| Formula | System | Method | Remark | d_min(N–Mo), adsorbate N to surface Mo [Å] | Nitrogen–hydrogen bond length in the adsorbate [Å] | d_N–N of the adsorbed species [Å] |
|---|---|---|---|---|---|---|
| NH₂NH on Mo(110) with 10.7 preadsorbed F atoms per nm² | surface cell area 1.12 nm² | rev-vdW-DF2 | the layer has a lower arrangement that the search missed | 2.12 | 1.03 | 1.44 |